Calculated properties

Task: estimate the DFT (r2SCAN) result for the (11-20) surface of Ru3Co2Ni in P3m1 (7.9 Å film) (remark: doubtful).
Answer: vacuum work function 4.31 eV

Task: estimate the PBEsol+DMFT result for iron-site manganese (Mn_Fe) in Al8Fe4Hf in I4/mmm, No. 139 (25% Mn-doped).
Answer: largest persistent d-electron local moment in the paramagnet 1.697 μ_B and largest unscreened (instantaneous) d-shell local moment 2.453 μ_B

Q: What does rev-vdW-DF2 give for zinc at a substitutional site (Zn_Nb) in body-centered cubic Nb (1/32 substitution) (remark: doubtful: it includes the strain energy of another functional's geometry)?
A: The substitution energy is 0.02 eV.

Q: What does hybrid DFT (HSE06) give for a (11-20) film of KIrS2 (about 11 Å thick (on the ordered crystal's own axes), with Rb for the outermost K)?
A: The electron affinity (EA) is 2.16 eV.